## outward diffusion of P at the Pt(111) surface, 2.1 P atoms/nm², from its most stable site up to 2.15 Å deep to that on the surface
r²SCAN+rVV10 on rescaled rev-vdW-DF2 geometries results
remark: not checked against measurements; the highest saddle may be that of a move along the surface
overall energy barrier without zero-point correction: 0.46 eV

## CuCl(110), ligand transfer Cl* + Hacnac → acnac* + HCl (acnac = 4-iminopent-2-en-2-olate), which hands acnac to a top Cu atom (originally bonded to 3 Cl), 1.60 nm² cell
RPBE//r²SCAN+rVV10 results
remark: r2SCAN+rVV10 missed its lab check on barriers; a higher saddle may lie on the way; no saddle was found; other bonds change too; the product has a lower form; the whole slab distorted, so it may not be the real surface
largest cumulative energy rise from any state to a later one on the reaction and desorption pathway: 1.73 eV

## hydroxylated β-Ga2O3(010), with 5.8 terminal OH and 5.8 bridging OH per nm², reaction O-H* + Hf(NEtMe)4 → O-Hf(NEtMe)3* + HNEtMe (first ligand exchange), 1.37 nm² cell
r²SCAN+rVV10 results
remark: this method missed its lab check on barriers; a barrierless path may exist; a lower path may exist; the path ends above the lowest product, and the step's own rise may be far lower
max(Ej − Ei) over all states i and later states j of the reaction path, including the desorbed state: 0.92 eV

## silicon (110) passivated with hydrogen except at the sites involved, reaction SnH3* + H* → SnH2* + H2(g) (elimination from an adsorbed fragment; the group's H leaves with the other site's H) at two bonded surface atoms (Si-SnH3 and Si-H), lateral cell size 1.25 nm²
RPBE//r²SCAN+rVV10 results
remark: not checked against measurements; the path ends above the lowest product, and the step's own rise may be far lower; the path's product lies well above the lowest
overall barrier Eb (biggest climb from any state to a downstream state, up to and including desorption): 1.78 eV

## (110) ZnF₂, ligand transfer F* + AlCl(CH3)2 → Cl* + AlF(CH3)2, which hands Cl to a top Zn atom (originally bonded to 5 F; already with 1 Cl in place of as many F), A = 1.65 nm² per surface cell
rev-vdW-DF2//r²SCAN+rVV10 results
remark: r2SCAN+rVV10 missed its lab check on barriers; a higher saddle may lie on the way; a lower path may exist; other bonds change too; the product has a lower form
largest cumulative energy rise from any state to a later one on the reaction and desorption pathway: 2.06 eV

## inward diffusion of O at the Mo/Si-terminated tetragonal MoSi2(110) surface, the most weakly bound atom of an adsorbed layer of 5.6 O atoms/nm² (3 per cell), with the others left on the surface, from its most stable site on the surface to that up to 2.15 Å deep
BEEF-vdW on rescaled rev-vdW-DF2 geometries results
remark: not checked against measurements; the saddle leads to a state with another adatom moved
overall energy barrier without zero-point correction: 1.95 eV

## hydroxylated α-Al₂O₃(0001) with 15.3 bridging OH/nm², reaction O-H* + MgCp2 → O-Mg(C5H5)* + CpH (first ligand exchange), lateral cell area of 1.37 nm²
RPBE//r²SCAN+rVV10 results
remark: r2SCAN+rVV10 missed its lab check on barriers; a higher saddle may lie on the way; the path ends above the lowest product, and the step's own rise may be far lower
max(Ej − Ei) over all states i and later states j of the reaction path, including the desorbed state: 0.92 eV

## hydroxylated Y₂O₃ (bixbyite) (111), 3.1 bridging OH/nm^2, reaction OH* + aniline → NHPh* + H2O (surface group's replacement), lateral cell area of 1.94 nm²
rev-vdW-DF2//r²SCAN+rVV10 results
remark: not checked against measurements; a higher saddle may lie on the way; the path ends above the lowest product, and the step's own rise may be far lower; the product isn't quite the equation's
max(Ej − Ei) over all states i and later states j of the reaction path, including the desorbed state: 1.99 eV

## subsurface H migration toward the (100) surface of W, 1.2 × 10¹⁴ H atoms/cm², migration from the most favorable site 2.15–4.3 Å deep to the most favorable one no deeper than 2.15 Å
r²SCAN+rVV10 on rescaled rev-vdW-DF2 geometries results
remark: the same calculation in rev-vdW-DF2 missed its lab check
overall energy barrier without zero-point correction: 0.37 eV

## hydrogen diffusion toward the stepped Ru(10-15) surface from below, H coverage 9.9 nm⁻² (10 per cell), least strongly bound atom, lowest-energy site at depth 2.15–4.3 Å → lowest-energy subsurface site at depth ≤ 2.15 Å, others stay on the surface
RPBE on rescaled rev-vdW-DF2 geometries results
remark: not checked against measurements
overall energy barrier without zero-point correction: 0.67 eV

## otherwise unpassivated InN(11-20) surface, reaction NH3(g) + C2H5* → NH2* + C2H6(g) (exchange with a surface group; the molecule's H atom bonds to the surface group's C atom, and the rest of the molecule stays on the surface) at a surface In atom, N-H at a neighbouring site, 1.40 nm² periodic surface cell
r²SCAN+rVV10 results
remark: not checked against measurements; the barrier may be largely the molecule's release from another site; the path ends above the lowest product, and the step's own rise may be far lower
max(Ej − Ei) over all states i and later states j of the reaction path, including the desorbed state: 1.78 eV

## outward hopping of atomic fluorine at Si-terminated tetragonal WSi₂(112), F coverage 4.8 nm⁻² (4 per cell), least strongly bound atom, lowest-energy site at depth 2.15–4.3 Å → lowest-energy subsurface site at depth ≤ 2.15 Å, others stay on the surface
rev-vdW-DF2 results
remark: not checked against measurements; metastable, as a structure with a displaced host atom lies lower
overall energy barrier without zero-point correction: 1.00 eV
zero-point energy (ZPE) contribution to the activation barrier: -0.02 eV
attempt frequency ν0 (T = 300 °C): 8.1e+12 s⁻¹

## (101) face of α-cristobalite SiO₂ carrying 4.9 OCH₃ per nm², etch step (*O)3Si(OCH3) + HF(g) + HF(g) → (*O)2SiF(OCH3) + *OH + HF(g) (HF breaking the Si-O back bond, with a second HF as the proton's relay), 1.63 nm² slab model
RPBE//r²SCAN+rVV10 results
remark: r2SCAN+rVV10 missed its lab check on barriers; a better way to the gas may need less
max(E_later − E_earlier) over all pairs of states on the reaction pathway, desorption included: 1.71 eV

## outward O diffusion at PtSi(011) (Si-terminated), b < a < c setting, O coverage 1.3 nm⁻², lowest-energy site ≤ 2.37 Å deep → lowest-energy surface site
r²SCAN+rVV10 on rescaled rev-vdW-DF2 geometries results
remark: not checked against measurements; metastable, as a structure with a displaced host atom lies lower; the saddle leads to a state with a displaced host atom
overall energy barrier without zero-point correction: 1.20 eV